Computed values

Compound & Space group & Case & Method & Remark & Result \\
\hline
AlBrCl$_2$/γ-TiAl(110) (Al-terminated) & - & - & rev-vdW-DF2 & this method missed its lab check on binding energies & harmonic free energy of adsorption at 10 Pa (200 °C) -0.72 eV; harmonic free energy of adsorption at 10 Pa (300 °C) -0.46 eV; harmonic free energy of adsorption at 10 Pa (400 °C) -0.20 eV \\
gaseous WH2F3⁻ & - & singlet, anion of: trifluorodihydridotungsten & B2GP-PLYP-D3(BJ)//ωB97X-D3(BJ) & a ground state's spin is unsure & electronic energy of the triplet relative to the singlet 0.06 eV \\
rutile cell of 8 TiO$_2$ formula units in which zirconium replaces 1 of the titanium atoms & - & pseudomorphic (101) film on MoO$_2$, P1 symmetry, referred to the ideal rutile axes & DFT-PBEsol & not checked against measurements; for one orientation of the dopants; the cell is polar, so this may be a frozen ferroelectric's response; undoped rutile TiO2 comes out much too soft; includes local shifts around the defects & ionic polarization from formal charges 9.5 μC/cm² \\
the reaction SiH2CH3* → SiHCH3* + H* on Si-terminated C49-TiSi2(021) (axes a < c < b) & - & - & harmonic transition-state theory on optB88-vdW//rev-vdW-DF2 & the same calculation in rev-vdW-DF2 missed its lab check on barriers & log10 of the forward rate constant in s⁻¹ (200 °C) 8.5; log10 of the forward rate constant in s⁻¹ (300 °C) 9.2; log10 of the forward rate constant in s⁻¹ (400 °C) 9.8; log10 of the backward rate constant in s⁻¹ (300 °C, per site at unit coverages) 9.1 \\
gaseous methylaluminium (AlMe) & - & Al atom (bonded to C), single molecule in vacuum & HSE06 ΔSCF on r²SCAN+rVV10 geometries & its lab check passed, but lacked some of these elements & core-level Al 2p3/2 binding-energy shift (relative to Al bonded to 3 Cl in gaseous AlCl3) -1.83 eV \\
clean Ru(0001) & - & reaction Ru(PhEt)(Et-chd) → Ru(PhEt)* + Et-chd* (Ru(PhEt)(Et-chd) = (1-ethyl-1,4-cyclohexadiene)(ethylbenzene)ruthenium) at a full inhibitor layer of pyridine (bound by pyridine → pyridine*; 2.5 per nm²), less one molecule per cell,, 1.57 nm² surface unit cell & r²SCAN+rVV10 & not checked against measurements; the top may be a constrained point on the way into the layer & transition-state energy (relative to the separated reactants) -1.04 eV; shift of the transition-state energy by the inhibitor (inhibited less uninhibited surface, each at its best site) 1.07 eV \\
a-HfO$_2$ surface, F surface density 6.7 nm⁻² & - & reaction Hf* + 4 F* + Sn(acac)2(g) → Hf vacancy + HfF3(acac)(g) + SnF(acac)(g) at a top Hf atom (originally bonded to 5 F and 1 O), surface unit cell of 1.19 nm² & RPBE//r²SCAN+rVV10 & r2SCAN+rVV10 missed its lab check on which materials etch; one patch of a glass that a learned potential made; the surface is metastable, as it has a lower form & overall reaction energy per atom removed 1.00 eV \\
the reaction SiClF3* → SiClF2* + F* on Si-terminated CoSi2(111) & - & - & harmonic transition-state theory on RPBE//rev-vdW-DF2 & the reactant is unbound in this method, so this means little & log10 of the forward rate constant in s⁻¹ (200 °C) -2.2; log10 of the forward rate constant in s⁻¹ (300 °C) 0.3; log10 of the forward rate constant in s⁻¹ (400 °C) 2.0 \\
non-crystalline SiO$_2$ with 4.1 surface OH groups per square nanometer & - & reaction C4H12NSi* + H2 → C4H13NSi + H* at a full inhibitor layer of bis(dimethylamino)dimethylsilane (bound by SiMe2(NMe2)2 + H* → SiC4H12N* + C2H7N; 2.1 per nm²), 1.45 nm² supercell, gas pressure 10 Pa & transition-state theory on optB88-vdW//r²SCAN+rVV10 & r2SCAN+rVV10 missed its lab check on layers' densities and losses; one patch of a glass that a learned potential made; the loss may only thin the layer; the slab has a lower form & log10 of the net rate per site in s⁻¹, ignoring competing reactions (150 °C) -27.1; log10 of the net rate per site in s⁻¹, ignoring competing reactions (250 °C) -21.4; log10 of the net rate per site in s⁻¹, ignoring competing reactions (350 °C) -17.5; log10 of the net rate per site in s⁻¹, ignoring competing reactions (450 °C) -14.7 \\
4H-SiC(0001) with a monolayer of OH (one on each top Si site) & - & Hf atom (in C8H25HfN4; bonded to 4 N, and to O of the surface) of reacted Hf(NMe2)4 (turned into C8H25HfN4 (with H from the slab, on O)), coverage = 1.02/nm2 & HSE06 ΔSCF on r²SCAN+rVV10 geometries & its lab check passed, but had no case like this; an idealized termination; its calibration, in a metal, may not carry over; other products may be lower; less sure for a transition metal in a compound & core-level Hf 4f7/2 binding energy (from the vacuum level of the adsorbate-free surface, calibrated to one measured line) 20.87 eV \\
wurtzite GaN & P63mc & B on Ga's site next to Mg on Ga's site, charge -1, atom: B with 4 N at 1.59 to 1.70 Å, part of the defect & PBEsol ΔSCF on r²SCAN geometries & such values missed their lab check, which had only other elements & core-level B 1s binding-energy shift (relative to B on Ga's site at charge 0) -0.50 eV \\
hafnium nitride (HfN) & Fm-3m & O randomly substituted for N, concentration 6% on the nitrogen sublattice, 2.9 per 100 sites overall, frozen ions, orientationally averaged & r²SCAN + Kubo-Greenwood on PBEsol geometries & not checked against measurements & residual resistivity 9.1 μΩ cm; residual resistivity per defect concentration 3.2 μΩ cm per % of sites \\
water-solvated [TiO(C$_2$F$_3$O$_2$)(OH)(H$_2$O)$_3$] complex & - & distorted octahedral, singlet, ligand bound by 1 carboxyl O; ligand, in any protonation state: trifluoroacetate & B3LYP-D4/C-PCM with no outer waters & - & highest harmonic wavenumber 3843 cm-1 \\
Co diffusion in bulk fcc Cu & - & - & RPBE & the same calculation in r2SCAN missed its lab check & migration barrier of the pair of substitutional Co and a vacancy on Cu sites 0.85 eV \\
bare TiN(100) & - & reaction [C2H5O]* + Mo(PhEt)2 → [C2H5O]Mo(PhEt)* + PhEt (Mo(PhEt)2 = bis(ethylbenzene)molybdenum) at a full inhibitor layer of ethanol (bound by EtOH → C2H5O* + ½ H2; 6.7 per nm²), less one molecule per cell,, 1.78 nm² cell, gas at 10 Pa & transition-state theory on optB88-vdW//r²SCAN+rVV10 & not checked against measurements; the separated products may be too high; with estimated vibrations & Arrhenius activation energy of desorption of the gaseous product (250 °C) 0.58 eV; log10 of the rate constant of desorption of the gaseous product in s⁻¹ (250 °C) 10.5 \\
isolated neutral Ca–Zn atom pair & - & lowest state found, E(AB) − E(A) − E(B) & scalar-relativistic ωB97M-V & not checked against measurements & interaction energy (0.5 Å apart) 1117.9 eV; interaction energy (0.6 Å apart) 589.0 eV; interaction energy (0.7 Å apart) 336.1 eV; interaction energy (0.8 Å apart) 206.6 eV; interaction energy (0.9 Å apart) 133.5 eV; interaction energy (1 Å apart) 88.27 eV \\